SiHCH3 on Cu(111)
functional: rev-vdW-DF2
net adsorbate charge (Bader partitioning of the electron density): 0.19 e
adsorbate-induced work function change, one adsorbate per 0.9 nm²: -0.63 eV
wavenumber of the stiffest harmonic adsorbate mode: 3037 cm^-1

gas-phase reaction Ru(tmm)(CO)2 + Si(OH)(CH3)(OSiH3)2 → RuH(OSi(CH3)(OSiH3)2)(tmm)(CO)2, second reactant: a molecular model of a silanol beside a methyl; surface modeled: a low-k organosilicate; tmm: trimethylenemethane
functional: ωB97M-V//ωB97X-D3(BJ)
remark: not checked against measurements; the pair has a much lower bound form, so the molecule may stay on the site instead; a species has a lower, rearranged form; a species is a high-lying triplet, not what would really form
molar reaction enthalpy ΔrH at T = 298 K: 133.3 kJ/mol
ΔG of reaction at 100 °C and 1 bar: 200.5 kJ/mol
ΔG of reaction at 200 °C and 1 bar: 219.2 kJ/mol
ΔG of reaction at 300 °C and 1 bar: 237.6 kJ/mol
ΔG of reaction at 400 °C and 1 bar: 255.8 kJ/mol

amorphous mixed oxide of indium, gallium and zinc in the atomic proportions 3:1:1, O atom (bonded to 3 In and 1 Zn; 3.96 Å from the defect) at an O vacancy holding one H (charge +1; as H on metal; the missing O was bonded to 1 In and 3 Zn; nearest metals Zn at 2.0 Å, Zn at 2.1 Å, Zn at 2.4 Å, In at 2.5 Å and In at 3.0 Å)
functional: HSE06 on r²SCAN geometries
remark: such values missed their lab check; a learned potential made the glass
electric quadrupole coupling constant C_Q of the O-17 nucleus: -2.40 MHz

α-cristobalite SiO2(101) slab with single (Q3) silanols at a coverage of 4.9 nm⁻², surface Si atom (bonded to 3 O, and to N of the adsorbate; 1.4 Å below the adsorbate-free surface's top heavy atom) beside reacted HNCO (turned into CH2NO2 (with OH from the slab, on Si)), coverage 0.61 per nm²
functional: r²SCAN+rVV10
remark: other products may be lower
smallest bonded Si–O distance: 1.61 Å
max. Si-O bond distance: 1.62 Å
d(Si–N_ads): 1.74 Å